formula  case  method  remark  ionization potential [eV]
GeBi₂STe₃  isolated sheet  LDA  doubtful  5.5
cadmium chloride  isolated sheet, +1.6% equibiaxial in-plane strain  LAK  -  8.6
TiPtS₃Se  isolated sheet  LDA  doubtful  6.1
WSSe  isolated sheet  LDA  -  5.7
bismuth telluride  isolated sheet  PBE  -  5.5
manganese(II) chloride  isolated sheet  LDA+U  -  7.2
HfZrN₂I₂  isolated sheet  r²SCAN  doubtful  5.2
VSeTe  isolated sheet, -0.5% equibiaxial in-plane strain  PBEsol  -  5.3